Computed values

MoN2 [Fd-3m] by r2SCAN meta-GGA => mean atomic volume 25.4 Å^3/atom
NiO3Y [P2_1/c] by r2SCAN+U => mean atomic volume 10.6 Å^3/atom
rock-salt LaO [Fm-3m] by r2SCAN meta-GGA => mean atomic volume 17.1 Å^3/atom
N4Sc3Ta [Cmmm] by r2SCAN meta-GGA => mean atomic volume 11.0 Å^3/atom
Ag2PbTe3 [Imm2] by r2SCAN+rVV10 => mean atomic volume 33.9 Å^3/atom
La4Si3 [I-43d] by GGA-PBEsol => mean atomic volume 27.4 Å^3/atom
LuAP (AlLuO3) by PBE0 => mean atomic volume 9.9 Å^3/atom
CuTa2Te4 [P21/m] by r2SCAN+rVV10 => mean atomic volume 24.1 Å^3/atom